First-principles data

diamond cubic Si (space group Fd-3m), Zn on Si's site next to interstitial F, charge +1, spin 1, about Cs symmetry, nucleus: Si with 4 Si at 2.34 to 2.36 Å, 5.76 Å from the atom with the most spin / r2SCAN on HSE06 geometries (remark: the ground state is unsure; not fully relaxed; sensitive to the k-mesh; the isotropic part lacks core polarization) / isotropic ²⁹Si hyperfine coupling a: -3.50 MHz / axial ²⁹Si hyperfine coupling b (A∥ = a + 2b): -0.85 MHz